Simulation summary

Pm-3m Cu3Au(110) on Pnma CaSc2O4(001) / r²SCAN+rVV10 with HSE06 band edges (remark: this method failed a lab check: a barrier's change between two metals on one substrate) / n-type SBH 1.75 eV / p-type SBH 3.44 eV
Na(110) on LaAlO3(10−10) (rhombohedral perovskite structure) / r²SCAN+rVV10 with HSE06 band edges / n-type SBH 0.72 eV